Calculations on Ca3V10O25 [P1] with r2SCAN+U yield a density of 3.56 g/cm³ and an energy above competing phases of 56 meV/atom.